Calculated properties

At the DFT-PBEsol level, SrNi4Ga [P-6m2] shows a phonon-limited resistivity along the most conductive direction at 300 K of 20.08 μΩ-cm, a ratio of the largest to the smallest principal resistivity of 1.46, a phonon-limited electrical resistivity at 77 K from the Ziman formula of 3.78 μΩ-cm, a temperature coefficient of the phonon-limited resistivity at 300 K of 0.365 % per K, an electron momentum relaxation time at 300 K (Drude model) of 19.8 fs and a plasma frequency (PBEsol) of 3.12 eV.